Simulation summary

r2SCAN run on Tl2CoSnTe4 (No. 121) finished: D_calc = 6.992 g/cm³, mean nearest-neighbour distance = 2.878 Å, length of lattice vector a = 8.614 Å, c-axis length = 7.022 Å, ⟨dNN⟩ (Co site, 4-fold coordination) = 2.645 Å
r2SCAN+rVV10 run on lead metagermanate (No. 59) finished: D_calc = 7.752 g/cm³, mean nearest-neighbour distance = 1.838 Å, length of lattice vector a = 4.713 Å, length of lattice vector b = 5.605 Å, c-axis length = 5.317 Å, ⟨dNN⟩ (Ge site, 3-fold coordination) = 1.716 Å; vs measured: PbGeO3 (phase not stated): density = 6.54 g/cm³ (single crystal)
PBEsol run on Co3AgCu4In4 (P3m1) finished: D_calc = 9.508 g/cm³, mean nearest-neighbour distance = 2.577 Å, length of lattice vector a = 4.297 Å, c-axis length = 10.90 Å, average Co-site bond length (first coordination sphere) = 2.795 Å
r2SCAN run on CuV2Si2 (No. 127) finished: D_calc = 5.749 g/cm³, mean nearest-neighbour distance = 2.376 Å, length of lattice vector a = 6.165 Å, c-axis length = 3.368 Å, ⟨dNN⟩ (Cu site, 4-fold coordination) = 2.406 Å
PBEsol run on Sn3Si2C3 (No. 42) finished: D_calc = 5.551 g/cm³, mean nearest-neighbour distance = 2.053 Å, length of lattice vector b = 7.427 Å, ⟨dNN⟩ (Sn site, 4-fold coordination) = 2.536 Å
PBEsol run on lithium aluminum selenide (No. 122) finished: D_calc = 3.448 g/cm³, mean nearest-neighbour distance = 2.436 Å, length of lattice vector a = 5.880 Å, ⟨dNN⟩ (Al site, 4-fold coordination) = 2.399 Å
r2SCAN run on Zr3W2 (No. 139) finished: D_calc = 10.74 g/cm³, mean nearest-neighbour distance = 2.852 Å, length of lattice vector a = 3.390 Å, c-axis length = 17.25 Å, average Zr-site bond length (first coordination sphere) = 3.141 Å
r2SCAN run on Pt3AgCd2 (No. 123) finished: D_calc = 15.12 g/cm³, mean nearest-neighbour distance = 2.846 Å, length of lattice vector a = 2.924 Å, c-axis length = 11.79 Å, ⟨dNN⟩ (Cd site, 12-fold coordination) = 2.878 Å